Simulation summary

PBE0-D3(BJ) on r²SCAN+rVV10 geometries gives one Ar atom in LaAlO3 (amorphous) (remark: not checked against measurements; a learned potential made the glass; in some cells counted from a lower form of the glass, or a structure isn't fully relaxed) a solution energy E_sol at the lowest-energy site (gas-phase reference, negative = bound, median over 5 simulation cells) of 0.80 eV.